Computed values

r2SCAN+rVV10 run on HfS4Zr, atomically thin sheet, +3% biaxial strain in its plane finished: calculated E_g (direct) = 1.879 eV
DFT-LDA run on MoS2Se2Sn (space group No. 156), on the lattice of ZrSnS2Se2 finished: magnetic moment = 0.0 μB per atom
PET-MAD-S 1.6 (machine-learned potential) run on MoN4W3 (space group No. 25), +0.8% biaxial strain in the (100) plane finished: average volume per atom = 10 Å3/atom
GGA-PBEsol run on HfO8SiSnTi (space group No. 47) finished: harmonic mean of the directional hole effective masses = 2.173 m0
HSE run on Cu2O6TiW (space group No. 146) finished: calculated bandgap = 1.4 eV
PET-OMat-S (machine-learned potential) run on AlNSn3 (space group No. 221) finished: c11 = 55.05 GPa, c12 = 58.21 GPa, c44 = 0.50 GPa
GGA-PBEsol run on bcc Li, started as I-43d finished: DOS near E_F (about ±0.4 eV) = 0.477 states/eV per atom, energy relative to the body-centred cubic (bcc) structure = 0.57 meV per atom
MEAM (force field) run on hcp Cu (space group P63/mmc), +1.6% biaxial strain in the (0001) plane finished: strain energy = 4.938 meV per atom, mean biaxial stress (tension positive) = 3.976 GPa